DFT results

diamond cubic silicon in Fd3̄m, no. 227, S–vacancy pair (S_Si–V_Si), charge +1, spin 1/2, about Cs symmetry, nucleus: Si with 3 Si at 2.34 Å, with the most spin by HSE → site spin magnetisation (Voronoi-cell integration) 0.541 electrons, spin-up minus spin-down s occupation in the atom's PAW sphere 0.036 electrons, l = 1 component of the spin population in the atom's PAW sphere 0.179 electrons, d-orbital spin population in the atom's PAW sphere -0.002 electrons